diffusion of N along the Σ11 (113)[11̄0] symmetric tilt GB in fcc Rh / RPBE (remark: the same calculation in r2SCAN missed its lab check) / energy of the substitutional N above the most stable state of N there 0.93 eV / energy of the interstitial N above the most stable state of N there 0.00 eV